Q: What does PET-MAD-S 1.6 (machine-learned potential) give for InGa2AlAs4 (R3m, #160)?
A: The energy of formation is -0.45 eV/atom.

Task: estimate the rSCAN result for Na2RhO2F (P-3m1) (remark: doubtful: it includes the strain energy of another functional's geometry).
Answer: energy of formation -1.83 eV/atom

Task: estimate the PBEsol result for CaFe2Al3 (P4/mmm) (+3.38% shear strain between [110] and [001]) (remark: doubtful: it relaxed to a cell whose proportions differ from the given one's by over 8%).
Answer: density of states within about 0.2 eV of the Fermi level 0.905 states/eV per atom, spin polarisation near the Fermi level -55.64 %, largest spin moment on one atom 0.578 μB, energy relative to the unstrained cell 4.565 meV/atom and shear stress 2.921 GPa

Task: estimate the PBEsol result for Mg4GaSn (P4/mmm).
Answer: volume 23.9 Å³/atom